Computed values

Mg migration along the hcp Ru (11-21)[1-100] symmetric tilt GB by DFT-r2SCAN (remark: this method missed its lab check) → migration energy of the Mg–vacancy pair on Ru sites along [1-100] 1.62 eV, migration energy of the Mg–vacancy pair on Ru sites along [11-2-6] 1.62 eV